DFT results

## gaseous Fe(dmap)3, dmap: 1-dimethylamino-2-propoxo
ωB97M-V//PBE0-D3(BJ) results
ground-state spin multiplicity: 6

## gaseous Ga(NMe2)2
ωB97M-V//PBE0-D3(BJ) results
ground-state spin multiplicity: 2

## gaseous Si(SiH3)⁻, anion of: (silyl)silicon
ωB97M-V//ωB97X-D3(BJ) results
ground-state spin multiplicity: 3

## gaseous IrMe2⁺, cation of: dimethyliridium
ωB97M-V//ωB97X-D3(BJ) results
ground-state spin multiplicity: 3

## gaseous MoF(NH2), name: amidofluoromolybdenum
ωB97M-V//ωB97X-D3(BJ) results
ground-state spin multiplicity: 5

## gaseous MoO(OH), name: hydroxooxomolybdenum
ωB97M-V//ωB97X-D3(BJ) results
ground-state spin multiplicity: 4

## gaseous IrCp(CO)(PEt3)
ωB97M-V//PBE0-D3(BJ) results
ground-state spin multiplicity: 1

## gaseous SiPh(OMe)2⁻, anion of: dimethoxo(phenyl)silicon
ωB97M-V//ωB97X-D3(BJ) results
ground-state spin multiplicity: 1

## gaseous RuHF⁻, anion of: fluorohydridoruthenium
ωB97M-V//ωB97X-D3(BJ) results
ground-state spin multiplicity: 4

## gaseous Mn(allyl)⁻, anion of: (allyl)manganese
ωB97M-V//ωB97X-D3(BJ) results
ground-state spin multiplicity: 6

## gaseous IrCl2(OH)⁻, anion of: dichloro(hydroxo)iridium
ωB97M-V//ωB97X-D3(BJ) results
ground-state spin multiplicity: 2

## gaseous RhCl3, name: rhodium trichloride
ωB97M-V//ωB97X-D3(BJ) results
remark: a ground state's spin is unsure
ground-state spin multiplicity: 1

## gaseous WO2⁻, anion of: tungsten dioxide
ωB97M-V//ωB97X-D3(BJ) results
ground-state spin multiplicity: 2

## gaseous AsEt2
ωB97M-V//PBE0-D3(BJ) results
ground-state spin multiplicity: 2

## gaseous Co(OH), name: hydroxocobalt
ωB97M-V//ωB97X-D3(BJ) results
remark: spin-contaminated
ground-state spin multiplicity: 3

## gaseous Sb(OMe)⁻, anion of: methoxoantimony
ωB97M-V//ωB97X-D3(BJ) results
ground-state spin multiplicity: 2

## gaseous Co(EtCp)⁻, anion of: (ethylcyclopentadienyl)cobalt
ωB97M-V//ωB97X-D3(BJ) results
ground-state spin multiplicity: 4

## gaseous As(NMe2)⁻, anion of: (dimethylamido)arsenic
ωB97M-V//ωB97X-D3(BJ) results
ground-state spin multiplicity: 2

## gaseous RuH4⁻, anion of: ruthenium tetrahydride
ωB97M-V//ωB97X-D3(BJ) results
ground-state spin multiplicity: 2

## gaseous Rh(OAc)2⁺, cation of: bis(acetato)rhodium
ωB97M-V//ωB97X-D3(BJ) results
remark: a ground state's spin is unsure
ground-state spin multiplicity: 1

## gaseous GeH2Br⁺, cation of: bromogermyl radical
ωB97M-V//ωB97X-D3(BJ) results
ground-state spin multiplicity: 1

## gaseous SnOI⁻, anion of: iodooxotin
ωB97M-V//ωB97X-D3(BJ) results
ground-state spin multiplicity: 1

## gaseous GaCp
ωB97M-V//PBE0-D3(BJ) results
ground-state spin multiplicity: 1

## gaseous Co(NMe2)2, name: bis(dimethylamido)cobalt
ωB97M-V//ωB97X-D3(BJ) results
ground-state spin multiplicity: 4